Computed values

PtGdMgGe2 (I-4m2, No. 119) by DFT-HSE06 => calculated band gap 0.00 eV
PbHfO4 (P-421m, No. 113) by DFT-HSE06 => calculated band gap 2.44 eV
YTiP2 (R-3m) by rMS-RPBEl => density of states within about 0.2 eV of the Fermi level 0.529 states/eV per atom, mean Fermi velocity 4.308 10⁵ m/s
Ti2CrSiC4 (P3m1, No. 156) by DFT-r2SCAN (remark: without LO-TO splitting) => highest zone-center phonon 772 cm⁻¹
ThNa2Sb2 (P-3m1, No. 164) by DFT-PBEsol => volume 30.9 Å³ per atom
MoWSr2O8 (I-4, No. 82) by DFT-PBEsol => mean electronic relative permittivity 3.686, long-wavelength refractive index (mean over directions) 1.920, birefringence (extraordinary less ordinary index) 0.012
YNi2Ge (P63/mmc) by DFT-HSE06 (remark: doubtful: it includes the strain energy of another functional's geometry) => formation energy -0.66 eV per atom
BaPb3O4 (I4mm), +0.75% uniaxial strain along [100] by DFT-HSE06 => calculated smallest direct gap 3.124 eV